Calculated properties

We ran r2SCAN+rVV10 on C11H9BrCl2O2 in P-1 and found that its hole effective mass along a direction 13° from [111̄] is 4.3 mₑ, its mh* (23° from a*) is 11 mₑ and its hole effective mass along a direction 15° from [011] is 22 mₑ.
When Cl2 Dy1 S2 Tb1 in Pmm2, no. 25 is calculated with r2SCAN+rVV10, the b-axis hole effective mass is 0.20 mₑ and the a-axis hole effective mass is 1.3 mₑ.
When C₂H₈CdCl₂N₄S₂ in Pmn2₁, no. 31 is calculated with r2SCAN+rVV10, the hole eff. mass (c direction) is 1.5 mₑ, the b-axis hole effective mass is 4.3 mₑ and the a-axis hole effective mass is 5.3 mₑ.
We ran r2SCAN+rVV10 on the magnesium zinc selenide MgZnSe₂ in Pna2₁, no. 33 and found that its a-axis hole effective mass is 1.3 mₑ, its b-axis hole effective mass is 1.4 mₑ and its hole eff. mass (c direction) is 1.5 mₑ.
When C₁₁H₁₂O₄ in Cc, no. 9 is calculated with r2SCAN+rVV10, the effective hole mass along a direction tilted 15° from the normal to the a–b plane is 12 mₑ, the b-axis hole effective mass is 20 mₑ and the effective mass of holes at 15° to the a-axis is 25 mₑ.
We ran r2SCAN+rVV10 on the cadmium zinc selenide Cd₂ZnSe₃ in Imm2, no. 44 and found that its a-axis hole effective mass is 0.38 mₑ, its hole eff. mass (c direction) is 0.77 mₑ and its b-axis hole effective mass is 1.5 mₑ.
When K1 O7 P2 V1 in P2₁/c, no. 14 is calculated with r2SCAN+U, the b-axis hole effective mass is 28 mₑ and the effective hole mass along a direction tilted 7° from the normal to the a–b plane is 31 mₑ.
When the strontium aluminum titanium oxide Sr₃Al₂TiO₈ in P3̄m1, no. 164 is calculated with r2SCAN meta-GGA, the in-plane (ab) hole effective mass is 3.6 mₑ and the hole eff. mass (c direction) is 13 mₑ.